Calculated properties

## InGaZnO₄ with an amorphous structure, O atom (bonded to 1 In and 2 Ga; 2.40 Å from the defect) at interstitial H (charge -1; as a hydroxyl; nearest metals Ga at 2.5 Å, Ga at 2.5 Å, Ga at 2.8 Å, Ga at 2.9 Å and In at 3.0 Å)
r2SCAN results
remark: not checked against measurements; a learned potential made the glass; metals trap two of the electrons, and in HSE06 such forms are almost never as stable as charge +1; includes a lasting rearrangement of the glass; without the cell's charged background, about 0.2 eV higher per unit of positive charge; with the core hole its sign may differ
initial-state O 1s binding-energy shift (relative to its element's mean in the defect-free film): -0.04 eV
initial-state O 1s binding-energy shift (relative to the same atom without the defect): -0.21 eV